First-principles data

C dangling bond (backed by three C, a C on a Si site of the top layer) with As in place of the C near the interface of SiO2 on the polar faces of 4H-SiC (model 4), 1.1 Å into the 4H-SiC from interface 1, the Si face, (0001), of 4H-SiC against SiO2 / HISS (remark: one site in one model; one charge is only metastable; the same calculation in HSE06 missed its lab check) / (+2/+1) charge transition level above the VBM of 4H-SiC: -0.41 eV / (0/-2) charge transition level above the VBM of 4H-SiC: 4.46 eV